[HSE06] monoclinic HfO2 (P2_1/c), Nb–La complex (Nb(Hf)–La(Hf)), global-minimum configuration found for each charge state (remark: not checked against measurements): transition level above valence band (+1/0) = 0.61 eV, pressure coefficient of the transition level's height above the valence band (+1/0) = -3 meV/GPa, pressure coefficient of the transition level's depth below the conduction band (+1/0) = 3 meV/GPa